Crystal	Space group	System	Method	Remark	Direction-averaged hole mass m_h (harmonic mean) [m_e]
Si2GeO6	C222	(100) biaxial strain, ε = +1%	PBE+D3(BJ)	doubtful	2.843